At the harmonic transition-state theory on rev-vdW-DF2 level, the reaction Ru(MeCp)2* + O* → Ru(MeCp)* + cyclo[C(CH3)(O)CHCHCHCH]* on Ru(0001) precovered with 7.5 O per nm² (cell cross-section 1.59 nm^2) (remark: this method missed its lab check on clean surfaces' barriers; only an estimate, as no saddle converged; may be too fast, as any rise to the separated fragments isn't counted) shows a log10 of the forward rate constant in s⁻¹ at 200 °C, per site at unit coverages of -11.3, a log10 of the forward rate constant in s⁻¹ at 300 °C, per site at unit coverages of -7.0 and a log10 of the forward rate constant in s⁻¹ at 400 °C, per site at unit coverages of -4.0.
At the harmonic transition-state theory on rev-vdW-DF2 level, dissociation of adsorbed N₂H₄ into 2 adsorbed NH₂ on Rh(100) (remark: this method missed its lab check on barriers) shows a log10(k_1/s⁻¹), forward step, T = 200 °C of 9.9, a log10(k_1/s⁻¹), forward step, T = 300 °C of 10.6, a log10(k_1/s⁻¹), forward step, T = 400 °C of 11.0, a log10 k_b (s⁻¹ per site, unit coverages) at 300 °C of -6.2 and a log₁₀ of the surface reaction probability per collision from the gas phase at 300 °C of 0.0.